{"compound": "Ti3VC4", "space_group": "Cmmm", "method": "r2SCAN", "calculated band gap Eg [eV]": 0.00}
{"compound": "Ba5GeN2", "space_group": "Pbam", "method": "r2SCAN", "calculated band gap Eg [eV]": 0.00}
{"compound": "CsV3Se2S", "space_group": "P21/m", "method": "r2SCAN+D4", "calculated band gap Eg [eV]": 0.00}
{"compound": "Sc3B", "space_group": "No. 63", "method": "r2SCAN", "calculated band gap Eg [eV]": 0.00}
{"compound": "Au2AgGa", "space_group": "No. 26", "method": "r2SCAN", "calculated band gap Eg [eV]": 0.00}
{"compound": "Au2CmBr5", "space_group": "No. 141", "method": "r2SCAN+rVV10", "calculated band gap Eg [eV]": 0.00}
{"compound": "WFe2Co9Ga4", "space_group": "No. 123", "method": "r2SCAN", "calculated band gap Eg [eV]": 0.00}
{"compound": "Ta3Ir3Bi2", "space_group": "No. 14", "method": "r2SCAN+rVV10", "calculated band gap Eg [eV]": 0.00}
{"compound": "NaLaTaMoO6", "space_group": "No. 4", "method": "HSE06", "calculated band gap Eg [eV]": 2.44}
{"compound": "Cu3FeGa2Rh2O9", "space_group": "No. 187", "method": "r2SCAN+U+rVV10", "calculated band gap Eg [eV]": 0.80}
{"compound": "GaMoO2", "space_group": "No. 2", "method": "r2SCAN", "calculated band gap Eg [eV]": 0.00}
{"compound": "Mg3FeRu3Sb2TeO20", "space_group": "Cmm2", "method": "HSE06", "calculated band gap Eg [eV]": 0.73}
{"compound": "FeWBr3Cl3", "space_group": "No. 51", "method": "r2SCAN+U+rVV10", "calculated band gap Eg [eV]": 0.87}
{"compound": "InGa3O6", "space_group": "No. 8", "lab value": "(In0.25Ga0.75)2O3 (alloy): band gap = 4.55 eV (PLD film)", "method": "r2SCAN", "calculated band gap Eg [eV]": 2.59}
{"compound": "Sr3MgPtO6", "space_group": "R-3c", "method": "r2SCAN", "calculated band gap Eg [eV]": 3.16}
{"compound": "RbRuO2", "space_group": "No. 63", "method": "HSE06", "calculated band gap Eg [eV]": 2.90}